Computed values

gas-phase oxidative addition Ru(cymene) + SiH4 → RuH(cymene)(SiH3), cymene: p-cymene by collision theory for hard spheres 5 Å across (remark: not checked against measurements; no saddle was found, and the real rate may be far lower; needs a change of spin, so may be far slower; may be far slower at low pressure) → decadic logarithm of an upper limit on the high-pressure rate constant k∞ (cm³ molecule⁻¹ s⁻¹) on the triplet potential energy surface at 100 °C -9.4, decadic logarithm of an upper limit on the high-pressure rate constant k∞ (cm³ molecule⁻¹ s⁻¹) on the triplet potential energy surface at 200 °C -9.3, decadic logarithm of an upper limit on the high-pressure rate constant k∞ (cm³ molecule⁻¹ s⁻¹) on the triplet potential energy surface at 300 °C -9.3, decadic logarithm of an upper limit on the high-pressure rate constant k∞ (cm³ molecule⁻¹ s⁻¹) on the triplet potential energy surface at 400 °C -9.3
the 180° domain wall on (10-10) in wurtzite Al0.667Ca0.167Si0.167N, the zigzag inversion boundary IDB*, one random arrangement of 216 sites by r²SCAN+rVV10 → mean bond length dav of Al away from the domain wall 1.913 angstrom, mean bond length dav of Ca away from the domain wall 2.244 angstrom, mean bond length dav of Si away from the domain wall 1.793 angstrom, Al mean bond length (domain wall) 1.906 angstrom, Ca mean bond length (domain wall) 2.275 angstrom, Si mean bond length (domain wall) 1.779 angstrom